| formula | system | method | remark | result |
|---|---|---|---|---|
| amorphous Hf₄₁Si₁₁N₄₈ with one added Mg atom | relaxed from the largest voids, mean over sites | RPBE on r2SCAN geometries | the same calculation in r2SCAN missed its lab check; a learned potential made the glass; single hops understate the barrier to diffusion | lowest single-hop migration barrier 1.26 eV; E_sol(TS) of the lowest-barrier hop, ref. bulk Mg 1.89 eV |
| amorphous Mo₂C with one added V atom | relaxed from the largest voids, mean over sites | PBEsol on r2SCAN geometries | the same calculation in r2SCAN missed its lab check; a learned potential made the glass; single hops understate the barrier to diffusion | lowest single-hop migration barrier 2.18 eV; E_sol(TS) of the lowest-barrier hop, ref. bulk V 2.15 eV |
| an extra K atom in amorphous Ta50N32O18 | relaxed from the largest voids, mean over sites | r2SCAN | this method missed its lab check; a learned potential made the glass; some hops end in hardly any well; the glass settled further at some sites; other atoms move most in some hops; single hops understate the barrier to diffusion | lowest single-hop migration barrier 2.10 eV; E_sol(TS) of the lowest-barrier hop, ref. bulk K 2.35 eV |
| an extra P atom in amorphous TiB2 | relaxed from the largest voids, mean over sites | RPBE on r2SCAN geometries | the same calculation in r2SCAN missed its lab check; a learned potential made the glass; the glass settled further at some sites; single hops understate the barrier to diffusion | lowest single-hop migration barrier 1.57 eV |